At the DFT (r2SCAN) level, vacancy-assisted diffusion of substitutional F on O sites in HfO2 (space group P21/c, monoclinic) (monoclinic, q=+1) shows a migration barrier (within the (1 0 0) plane) of 2.98 eV, a top of the highest hop in which the guest moves of 2.33 eV and a upper bound on the migration barrier (in all three dimensions) of 3.27 eV.

At the r²SCAN+U level, the Zn3V4(PO4)6(001) surface (space group P-1, triclinic) (terminated by O over V, O and P) shows a moment within spheres of topmost atoms (V) of 1.43 μB.

At the DFT (r2SCAN) level, the (001) surface of LaYS3 (space group P21/m) (ending in La over S, from the bulk band edges) shows an ionization potential of 4.81 eV.

At the r²SCAN with HSE06 band edges level, Sc vacancy in ScIn(BO3)2 (space group R-3) shows a unpaired electrons (charge -2) of 1 and a unpaired electrons (charge -3) of 0.00.